Simulation summary

Q: What does ωB97X-D3(BJ) give for gaseous CoH(CO)3 (name: tricarbonylhydridocobalt)?
A: The Co-H distance is 1.504 Å, the Co-C distance (center to ligand) is 1.790 Å, the smallest C-Co-C angle is 101 degrees, the largest C-Co-C angle is 158 degrees, the smallest C-Co-H angle is 79 degrees and the largest C-Co-H angle is 180 degrees.